{"formula": "LuAlSn", "sg": "P-6m2", "xc": "HSE06", "computed band gap Eg [eV]": 0.00}
{"formula": "Al6N2PAs3", "sg": "P3m1", "xc": "PBEsol", "average volume per atom [Å³/atom]": 17.9}